Relaxed structures from a DFT study of Mo on Si's site at the perfect 60° dislocation in Si (Fd-3m)

They can include metastable forms and reference structures, such as a clean host or a free molecule. Learned potentials proposed many of the starting structures, and made any amorphous part.

The defect in the dipole's cell (MoSi575), relaxed in r2SCAN with forces of up to 0.13 eV/Å left:
576
Lattice="18.2425 -18.9558 -1.0481 21.6862 18.9558 0.6063 0 0 15.3992" pbc="T T T"
Si 23.83 -0.392 -0.168
Si 17.632 -2.761 -0.064
Si 19.815 -16.203 0.013
Si 22.102 -15.404 0.024
Si 20.057 -6.718 0.049
Si 22.27 -5.918 0.046
Si 15.482 -3.596 0.006
Si 22.123 -3.55 -0.037
Si 24.34 -2.732 -0.016
Si 15.47 -15.432 0.071
Si 15.634 -13.081 0.137
Si 22.274 -13.035 0.072
Si 24.548 -12.27 0.111
Si 17.841 -12.25 0.09
Si 17.894 -9.889 0.107
Si 24.598 -9.874 0.106
Si 20.106 -9.082 0.081
Si 13.505 -6.828 0.147
Si 26.849 -6.644 0.114
Si 15.647 -5.948 0.087
Si 29.111 -3.304 0.101
Si 11.298 -3.179 0.144
Si 13.548 -9.145 0.178
Si 26.854 -9.072 0.163
Si 29.102 -5.757 0.171
Si 11.349 -9.873 0.347
Si 10.889 -0.93 0.331
Si 31.527 -2.603 0.367
Si 32.107 -0.255 0.435
Si 9.13 -6.146 0.482
Si 38.772 -0.425 0.519
Si 34.423 0.416 0.525
Si 6.915 -6.791 0.601
Si 9.143 -3.86 0.588
Si 34.934 2.739 0.732
Si 4.986 -2.749 0.757
Si 30.813 3.883 0.926
Si 33.042 6.779 0.891
Si 5.426 -0.413 0.972
Si 7.703 0.308 1.04
Si 1.128 0.41 0.978
Si 30.825 6.161 1.034
Si 8.398 2.617 1.133
Si 28.606 9.856 1.134
Si 10.842 3.288 1.339
Si 10.843 5.742 1.293
Si 26.476 6.751 1.278
Si 13.09 9.058 1.31
Si 26.418 9.088 1.276
Si 24.303 13.062 1.346
Si 28.686 3.155 1.371
Si 24.48 3.535 1.435
Si 17.68 5.911 1.425
Si 24.322 5.896 1.356
Si 13.097 6.632 1.355
Si 19.893 6.707 1.42
Si 19.839 9.071 1.395
Si 15.344 9.865 1.371
Si 22.053 9.87 1.366
Si 22.097 12.231 1.393
Si 15.388 12.261 1.372
Si 17.662 13.024 1.413
Si 24.454 15.414 1.42
Si 29.257 0.865 1.482
Si 15.626 2.724 1.489
Si 22.313 2.743 1.527
Si 17.835 3.546 1.506
Si 17.821 15.394 1.465
Si 20.108 16.186 1.479
Si 13.976 -0.458 1.672
Si 20.536 -0.417 1.722
Si 27.271 -0.342 1.678
Si 16.116 0.387 1.658
Si 22.708 0.407 1.735
Si 18.749 -15.402 1.95
Si 18.763 -3.567 1.877
Si 25.565 -3.495 1.938
Si 14.379 -2.807 1.925
Si 20.948 -2.761 1.865
Si 16.509 -16.239 1.975
Si 18.928 -13.041 2.004
Si 21.168 -12.238 1.997
Si 21.223 -9.869 2.006
Si 16.805 -9.093 2.039
Si 23.462 -9.078 2.02
Si 16.745 -6.74 2.013
Si 23.429 -6.696 1.982
Si 18.929 -5.926 1.966
Si 25.667 -5.882 2.019
Si 12.366 -3.904 2.048
Si 27.828 -2.64 1.98
Si 14.595 -12.25 2.076
Si 14.622 -9.916 2.1
Si 27.977 -9.921 2.107
Si 30.233 -6.619 2.127
Si 12.439 -6.186 2.124
Si 32.519 -5.874 2.246
Si 10.242 -9.159 2.309
Si 32.64 -3.485 2.285
Si 10.233 -6.86 2.369
Si 34.981 -2.758 2.354
Si 35.457 -0.421 2.438
Si 5.866 -5.968 2.549
Si 8.122 -2.954 2.548
Si 37.739 0.381 2.459
Si 31.361 0.723 2.452
Si 5.935 -3.64 2.649
Si 33.997 3.639 2.691
Si 10.842 -0.896 2.776
Si 31.793 2.995 2.795
Si 34.079 5.964 2.789
Si 2.175 -0.4 2.903
Si 4.466 0.404 2.939
Si 8.562 -0.671 2.961
Si 4.949 2.74 2.996
Si 29.719 6.845 2.992
Si 29.699 9.144 3.044
Si 7.297 3.463 3.06
Si 7.42 5.855 3.092
Si 27.563 6.03 3.218
Si 9.71 6.598 3.194
Si 11.966 9.902 3.215
Si 25.323 9.906 3.199
Si 25.351 12.24 3.246
Si 12.15 2.623 3.319
Si 14.288 5.875 3.3
Si 21.016 5.914 3.347
Si 16.523 6.692 3.337
Si 23.209 6.706 3.285
Si 16.483 9.072 3.305
Si 23.147 9.065 3.276
Si 18.722 9.86 3.32
Si 18.771 12.229 3.334
Si 21.013 13.026 3.328
Si 25.552 2.768 3.39
Si 14.398 3.493 3.378
Si 21.18 3.557 3.433
Si 27.629 3.701 3.372
Si 21.183 15.387 3.392
Si 23.427 16.217 3.372
Si 12.689 0.305 3.5
Si 18.997 2.747 3.451
Si 17.221 -0.425 3.626
Si 19.384 0.4 3.615
Si 26.119 0.467 3.603
Si 23.941 -0.399 3.659
Si 22.117 -3.555 3.81
Si 17.64 -2.766 3.792
Si 24.335 -2.746 3.829
Si 19.817 -16.201 3.863
Si 15.476 -15.431 3.918
Si 22.1 -15.398 3.872
Si 22.272 -13.031 3.92
Si 17.848 -12.251 3.941
Si 20.107 -9.084 3.93
Si 20.056 -6.719 3.896
Si 15.646 -5.954 3.942
Si 22.27 -5.923 3.894
Si 15.492 -3.6 3.851
Si 11.221 -2.996 3.857
Si 15.64 -13.076 3.981
Si 24.546 -12.268 3.958
Si 17.895 -9.89 3.957
Si 24.596 -9.875 3.954
Si 26.853 -9.078 4.013
Si 26.847 -6.653 3.968
Si 29.101 -5.773 4.03
Si 29.102 -3.326 3.976
Si 13.551 -9.178 4.057
Si 13.517 -6.868 4.051
Si 11.344 -9.897 4.202
Si 31.524 -2.657 4.213
Si 9.138 -6.095 4.321
Si 6.923 -6.75 4.447
Si 9.136 -3.796 4.413
Si 38.781 -0.431 4.374
Si 32.143 -0.34 4.351
Si 34.449 0.405 4.382
Si 5.009 -2.751 4.622
Si 34.936 2.739 4.587
Si 33.025 6.752 4.745
Si 1.115 0.414 4.822
Si 30.806 3.8 4.793
Si 5.521 -0.424 4.864
Si 30.81 6.096 4.873
Si 7.869 0.287 4.978
Si 8.429 2.623 4.994
Si 28.6 9.9 4.987
Si 10.849 5.746 5.148
Si 26.43 6.851 5.102
Si 26.399 9.162 5.113
Si 10.857 3.296 5.198
Si 24.303 5.932 5.215
Si 13.101 6.634 5.206
Si 13.092 9.059 5.161
Si 19.839 9.073 5.245
Si 15.347 9.86 5.223
Si 22.055 9.869 5.212
Si 22.098 12.233 5.242
Si 15.393 12.253 5.226
Si 24.31 13.053 5.198
Si 15.614 2.724 5.336
Si 28.721 2.984 5.319
Si 24.449 3.576 5.302
Si 17.677 5.909 5.275
Si 19.892 6.708 5.27
Si 17.666 13.017 5.265
Si 17.829 15.383 5.319
Si 24.467 15.411 5.279
Si 20.11 16.182 5.328
Si 22.301 2.748 5.371
Si 17.829 3.541 5.355
Si 13.842 -0.503 5.495
Si 20.558 -0.416 5.542
Si 16.008 0.376 5.492
Si 22.725 0.406 5.529
Si 27.264 -0.326 5.623
Si 18.766 -3.571 5.73
Si 20.949 -2.762 5.713
Si 16.517 -16.237 5.824
Si 18.756 -15.405 5.802
Si 23.421 -6.706 5.834
Si 18.935 -5.93 5.817
Si 12.293 -3.735 5.811
Si 25.547 -3.511 5.789
Si 14.381 -2.81 5.763
Si 27.795 -2.645 5.839
Si 18.931 -13.044 5.858
Si 14.602 -12.273 5.929
Si 21.169 -12.242 5.851
Si 21.221 -9.873 5.858
Si 16.807 -9.094 5.889
Si 23.459 -9.086 5.872
Si 16.752 -6.74 5.863
Si 12.39 -6.059 5.94
Si 25.657 -5.893 5.872
Si 14.635 -9.947 5.959
Si 27.977 -9.921 5.959
Si 30.234 -6.623 5.984
Si 10.244 -9.139 6.148
Si 32.522 -5.881 6.1
Si 32.645 -3.494 6.147
Si 10.224 -6.838 6.208
Si 34.988 -2.764 6.205
Si 35.477 -0.429 6.302
Si 37.754 0.381 6.314
Si 31.372 0.66 6.303
Si 5.881 -5.954 6.408
Si 8.184 -2.95 6.422
Si 29.088 0.887 6.397
Si 5.979 -3.625 6.515
Si 34.003 3.63 6.552
Si 34.081 5.955 6.638
Si 2.142 -0.398 6.741
Si 31.815 2.947 6.657
Si 4.419 0.414 6.754
Si 4.942 2.744 6.84
Si 29.711 6.858 6.817
Si 8.764 -0.725 6.919
Si 7.293 3.476 6.902
Si 7.417 5.863 6.938
Si 29.705 9.157 6.877
Si 27.505 6.18 7.032
Si 9.709 6.601 7.044
Si 27.572 3.9 7.118
Si 23.2 6.727 7.144
Si 23.144 9.081 7.132
Si 11.967 9.899 7.068
Si 25.325 9.914 7.068
Si 25.361 12.249 7.107
Si 12.154 2.593 7.179
Si 25.566 2.788 7.223
Si 14.397 3.482 7.233
Si 14.288 5.867 7.153
Si 21.015 5.915 7.199
Si 16.523 6.689 7.191
Si 16.483 9.071 7.159
Si 18.722 9.86 7.173
Si 18.768 12.229 7.191
Si 21.009 13.024 7.18
Si 21.172 15.386 7.246
Si 23.411 16.216 7.217
Si 18.996 2.746 7.3
Si 21.178 3.555 7.285
Si 17.22 -0.421 7.436
Si 12.753 0.279 7.425
Si 19.395 0.398 7.436
Si 25.964 0.435 7.447
Si 23.823 -0.404 7.498
Si 17.631 -2.762 7.635
Si 19.813 -16.207 7.722
Si 22.101 -15.407 7.729
Si 20.053 -6.723 7.749
Si 22.264 -5.927 7.746
Si 15.481 -3.597 7.705
Si 22.11 -3.561 7.66
Si 24.318 -2.74 7.677
Si 15.489 -15.436 7.772
Si 15.642 -13.084 7.839
Si 22.272 -13.037 7.775
Si 17.846 -12.252 7.792
Si 24.547 -12.274 7.812
Si 17.894 -9.892 7.808
Si 24.596 -9.878 7.808
Si 20.104 -9.087 7.782
Si 13.504 -6.829 7.846
Si 26.845 -6.652 7.819
Si 15.646 -5.949 7.787
Si 29.095 -3.312 7.827
Si 11.299 -3.175 7.844
Si 13.546 -9.147 7.877
Si 26.852 -9.078 7.865
Si 29.098 -5.765 7.881
Si 11.346 -9.876 8.044
Si 10.89 -0.927 8.031
Si 31.53 -2.642 8.063
Si 9.13 -6.139 8.183
Si 32.2 -0.334 8.223
Si 6.914 -6.779 8.303
Si 9.144 -3.854 8.288
Si 38.758 -0.425 8.256
Si 34.478 0.393 8.254
Si 34.96 2.726 8.433
Si 4.985 -2.748 8.459
Si 30.793 3.852 8.608
Si 33.033 6.775 8.583
Si 5.424 -0.412 8.673
Si 7.702 0.309 8.74
Si 1.119 0.407 8.696
Si 30.819 6.136 8.698
Si 29.031 0.939 8.848
Si 8.397 2.617 8.833
Si 28.598 9.872 8.838
Si 28.632 3.188 9.029
Si 10.842 3.287 9.04
Si 10.843 5.741 8.993
Si 26.426 6.836 8.995
Si 13.092 9.054 9.011
Si 26.396 9.149 8.99
Si 24.303 13.061 9.048
Si 24.456 3.582 9.136
Si 17.683 5.912 9.127
Si 24.294 5.934 9.068
Si 13.099 6.629 9.055
Si 19.895 6.709 9.122
Si 19.84 9.073 9.096
Si 15.346 9.864 9.078
Si 22.052 9.875 9.067
Si 22.096 12.235 9.094
Si 15.388 12.262 9.088
Si 17.663 13.024 9.123
Si 24.453 15.414 9.121
Si 15.628 2.724 9.19
Si 22.307 2.749 9.223
Si 17.837 3.546 9.208
Si 17.819 15.394 9.187
Si 20.106 16.185 9.189
Si 13.98 -0.457 9.372
Si 20.529 -0.416 9.408
Si 27.174 -0.301 9.396
Si 16.121 0.387 9.358
Si 22.699 0.405 9.407
Si 18.761 -3.569 9.577
Si 25.547 -3.497 9.635
Si 14.381 -2.807 9.626
Si 20.944 -2.761 9.563
Si 16.498 -16.243 9.691
Si 18.742 -15.406 9.658
Si 18.924 -13.044 9.709
Si 21.164 -12.241 9.7
Si 21.22 -9.873 9.707
Si 16.799 -9.098 9.738
Si 23.459 -9.082 9.722
Si 16.742 -6.745 9.712
Si 23.423 -6.702 9.683
Si 18.926 -5.929 9.667
Si 25.657 -5.884 9.719
Si 12.367 -3.903 9.747
Si 27.788 -2.612 9.683
Si 14.582 -12.262 9.771
Si 14.616 -9.926 9.797
Si 27.976 -9.923 9.809
Si 30.231 -6.628 9.83
Si 12.44 -6.186 9.823
Si 10.243 -9.158 10.005
Si 32.511 -5.863 9.96
Si 32.613 -3.467 10.02
Si 31.117 0.697 10.038
Si 10.234 -6.858 10.068
Si 34.958 -2.75 10.07
Si 8.124 -2.951 10.249
Si 35.389 -0.409 10.226
Si 37.696 0.382 10.199
Si 5.866 -5.964 10.253
Si 5.937 -3.637 10.351
Si 31.786 2.917 10.441
Si 33.979 3.609 10.369
Si 10.844 -0.895 10.476
Si 34.065 5.94 10.473
Si 2.179 -0.403 10.611
Si 4.469 0.403 10.644
Si 8.565 -0.669 10.661
Si 4.949 2.74 10.699
Si 29.722 6.839 10.664
Si 29.704 9.14 10.732
Si 7.297 3.462 10.762
Si 7.42 5.854 10.793
Si 27.544 6.092 10.895
Si 9.71 6.597 10.895
Si 11.967 9.896 10.915
Si 25.316 9.926 10.923
Si 12.152 2.623 11.02
Si 27.616 3.78 11.043
Si 14.29 5.873 11.001
Si 16.525 6.69 11.04
Si 23.2 6.727 11
Si 16.485 9.071 11.009
Si 23.141 9.08 10.985
Si 18.724 9.859 11.023
Si 18.773 12.227 11.041
Si 25.348 12.255 10.96
Si 21.014 13.024 11.033
Si 25.557 2.786 11.063
Si 14.4 3.491 11.079
Si 21.188 3.559 11.138
Si 21.015 5.916 11.053
Si 21.184 15.386 11.099
Si 23.428 16.214 11.077
Si 12.692 0.304 11.2
Si 19.003 2.748 11.155
Si 17.23 -0.424 11.328
Si 23.896 -0.392 11.346
Si 19.396 0.4 11.317
Si 26.05 0.465 11.301
Si 22.116 -3.554 11.51
Si 17.641 -2.767 11.493
Si 24.329 -2.732 11.53
Si 19.814 -16.202 11.567
Si 15.436 -15.439 11.621
Si 22.098 -15.397 11.575
Si 22.271 -13.031 11.622
Si 17.834 -12.256 11.641
Si 20.102 -9.087 11.631
Si 20.054 -6.721 11.596
Si 15.643 -5.959 11.642
Si 22.267 -5.921 11.594
Si 15.493 -3.603 11.551
Si 11.222 -2.996 11.557
Si 15.62 -13.084 11.682
Si 24.544 -12.268 11.658
Si 17.889 -9.894 11.657
Si 24.594 -9.875 11.655
Si 26.849 -9.076 11.713
Si 26.84 -6.652 11.668
Si 29.091 -5.777 11.72
Si 29.088 -3.337 11.661
Si 13.544 -9.187 11.755
Si 13.514 -6.875 11.75
Si 11.338 -9.914 11.895
Si 31.458 -2.592 11.921
Si 9.141 -6.096 12.02
Si 6.927 -6.756 12.146
Si 9.137 -3.797 12.113
Si 38.777 -0.43 12.085
Si 31.766 -0.205 12.147
Si 34.223 0.431 12.122
Si 5.012 -2.751 12.324
Si 34.884 2.729 12.292
Si 30.846 3.75 12.44
Si 33.016 6.729 12.432
Si 1.113 0.415 12.526
Si 30.805 6.055 12.534
Si 5.529 -0.425 12.564
Si 7.875 0.287 12.678
Si 8.432 2.623 12.695
Si 28.609 9.891 12.683
Si 28.778 2.833 12.831
Si 10.849 5.746 12.848
Si 26.443 6.844 12.811
Si 26.408 9.16 12.827
Si 10.858 3.295 12.898
Si 24.311 5.938 12.918
Si 13.101 6.633 12.906
Si 13.092 9.057 12.861
Si 19.839 9.07 12.948
Si 15.345 9.863 12.925
Si 22.053 9.871 12.921
Si 22.1 12.232 12.948
Si 15.389 12.258 12.931
Si 24.31 13.057 12.91
Si 15.616 2.723 13.037
Si 24.477 3.587 12.982
Si 17.679 5.906 12.979
Si 19.892 6.705 12.975
Si 17.663 13.02 12.967
Si 17.82 15.387 13.025
Si 24.471 15.413 12.985
Si 20.105 16.183 13.031
Si 22.323 2.756 13.077
Si 17.832 3.539 13.058
Si 13.846 -0.503 13.195
Si 27.263 -0.291 13.211
Si 16.013 0.375 13.193
Si 22.735 0.416 13.242
Si 20.567 -0.41 13.255
Si 18.77 -3.57 13.432
Si 20.954 -2.758 13.415
Si 16.496 -16.235 13.521
Si 18.742 -15.404 13.499
Si 21.166 -12.24 13.549
Si 23.429 -6.693 13.533
Si 18.935 -5.929 13.517
Si 12.294 -3.736 13.51
Si 25.569 -3.469 13.486
Si 14.382 -2.811 13.462
Si 27.819 -2.591 13.505
Si 18.924 -13.043 13.555
Si 14.578 -12.284 13.629
Si 21.222 -9.869 13.557
Si 16.8 -9.099 13.589
Si 23.462 -9.077 13.571
Si 16.75 -6.742 13.563
Si 12.392 -6.061 13.639
Si 25.663 -5.866 13.57
Si 14.626 -9.955 13.658
Si 27.977 -9.918 13.657
Si 30.232 -6.62 13.675
Si 10.253 -9.143 13.845
Si 32.513 -5.857 13.794
Si 32.617 -3.459 13.833
Si 10.227 -6.841 13.906
Si 34.965 -2.746 13.899
Si 35.406 -0.402 13.971
Si 37.712 0.386 14.001
Si 5.884 -5.96 14.107
Si 8.185 -2.952 14.122
Si 5.981 -3.63 14.214
Si 30.751 0.773 14.186
Si 33.936 3.606 14.252
Si 34.054 5.934 14.337
Si 2.155 -0.397 14.434
Si 31.734 2.914 14.381
Si 4.428 0.415 14.45
Si 4.947 2.745 14.539
Si 29.776 6.846 14.502
Si 8.764 -0.728 14.619
Si 7.296 3.478 14.601
Si 7.419 5.865 14.637
Si 29.717 9.149 14.571
Mo 28.276 1.428 14.736
Si 27.596 6.125 14.689
Si 9.709 6.604 14.743
Si 27.586 3.825 14.842
Si 23.15 9.073 14.836
Si 11.966 9.903 14.765
Si 25.333 9.901 14.779
Si 25.366 12.241 14.814
Si 12.153 2.591 14.878
Si 25.574 2.755 14.891
Si 14.396 3.481 14.932
Si 14.286 5.867 14.853
Si 21.021 5.913 14.902
Si 16.52 6.687 14.889
Si 23.21 6.717 14.85
Si 16.481 9.067 14.856
Si 18.72 9.857 14.872
Si 18.769 12.225 14.887
Si 21.009 13.022 14.88
Si 21.175 15.384 14.942
Si 23.413 16.219 14.917
Si 19.003 2.746 15.003
Si 21.188 3.554 14.986
Si 17.225 -0.419 15.141
Si 12.752 0.277 15.123
Si 26.008 0.316 15.076
Si 19.401 0.399 15.147
